Simulation summary

rhombohedral InBiTeSe in No. 160, 1 + 1 superlattice | BLYP | bulk modulus B 20 GPa
Rb2MnBr2Cl2 in I4/mmm, 1 + 1 superlattice | LDA (remark: not the ground state) | c11 57.25 GPa | c12 19.23 GPa | c13 15.38 GPa | c33 53.23 GPa | c44 2.21 GPa | maximum zone-centre phonon frequency ω_max of the modelled cell 249.8 cm^-1